TaMg₂N₃ (space group Cmce) was studied in hybrid DFT (HSE06), where its calculated direct gap Eg,dir equals 2.713 eV.

SbScO₃ (space group R3m) was studied in hybrid DFT (HSE06), where its ΔEf equals -2.49 eV per atom.

BaCaBiBr (space group R-3m) (-3% uniaxial strain along [1-100]) was studied in DFT (r2SCAN), where its average lateral strain equals 1.100 %.

Within DFT (PBEsol), MnB2 (space group P6/mmm) (-1.2% uniaxial strain along [0001]) is found to have a magnetic moment per atom of 0.00 Bohr magnetons per atom. Experiment gives unstrained MnB2 (AlB2 type, P6/mmm) a saturation moment per atom of 0.0833 μB (bulk magnetic measurements).

PbCdAu₆ (space group Pmm2) was studied in MS-PBEl, where its mean density of states in a window of roughly ±0.2 eV centred on EF equals 0.360 states/eV per atom.

PdO2F5 (space group P1) was studied in r²SCAN+rVV10, where its mean density of states in a window of roughly ±0.2 eV centred on EF equals 0.673 states/eV per atom.

Within DFT (r2SCAN), Fe2Pd3Au (space group P4/mmm) (spins alternating (100) planes) is found to have a mean density of states in a window of roughly ±0.4 eV centred on EF of 0.701 states/eV per atom and a maximum spin magnetic moment on a single atom of 3.311 Bohr magnetons.

Within r²SCAN+D3(BJ), HgAgS (space group Ima2) is found to have a mean atomic volume of 25.0 A^3/atom.

Al₄AgGdGe₂ (space group R3̄m) was studied in SevenNet-l3i5 (machine-learned potential) (remark: without LO-TO splitting), where its highest Γ-point phonon frequency equals 261 cm-1.

Ni₃Ru₄Rh (space group P2/m) was studied in DFT (r2SCAN), where its mean density of states in a window of roughly ±0.2 eV centred on EF equals 1.278 states/eV per atom, its G_VRH equals 143.5 GPa, its Young's modulus (Voigt–Reuss–Hill average) equals 367.8 GPa, its Voigt-Reuss-Hill Poisson ratio ν_VRH equals 0.282, its aggregate compressional wave velocity VP equals 6.472 km/s and its transverse sound velocity vt of the polycrystalline aggregate equals 3.568 km/s.

Within AM05, Zr4SnC2Sb (space group P-6m2) (remark: doubtful: it includes the strain energy of another functional's geometry) is found to have a ΔEf of -0.88 eV per atom.

RbCs₃Se₂ (space group I4̄2d) was studied in SevenNet-0+D3(BJ) (machine-learned potential), where its mean atomic volume equals 47.7 A^3/atom.

Within vdW-DF-C09, AuPt₃Sb₈ (space group R3̄) (remark: doubtful: it includes the strain energy of another functional's geometry) is found to have a ΔEf of -0.26 eV per atom.

SnScN (space group P6̄m2) was studied in rMS-RPBEl, where its mean density of states in a window of roughly ±0.2 eV centred on EF equals 0.249 states/eV per atom.

In₄Sc₅Ge (space group P4/mmm) (biaxially strained by -3% in the (110) plane) was studied in DFT (PBEsol), where its mean density of states in a window of roughly ±0.2 eV centred on EF equals 1.062 states/eV per atom, its strain energy per atom equals 17.36 meV per atom and its average in-plane stress (tensile positive) equals -4.830 GPa.

Within DFT-LDA, Ti2PdNiSi4 (space group Pm) (on the lattice of Hf2PdNiSi4) is found to have a mean density of states in a window of roughly ±0.2 eV centred on EF of 0.654 states/eV per atom.